Calculated properties

At the r2SCAN level, NdRhIn5 (space group P4/mmm) shows a Nd 5d PDOS at EF (states/eV/Nd atom) of 0.38, a Rh 4d PDOS at EF (states/eV/Rh atom) of 0.29, an In 5s PDOS at EF (states/eV/In atom) of 0.040 and an In 5p PDOS at EF (states/eV/In atom) of 0.18.
At the r2SCAN level, YHfIr (space group Pnma, no. 62) shows an Y 4d PDOS at EF (states/eV/Y atom) of 0.74, a Hf 5d PDOS at EF (states/eV/Hf atom) of 0.90 and an Ir 5d PDOS at EF (states/eV/Ir atom) of 0.20.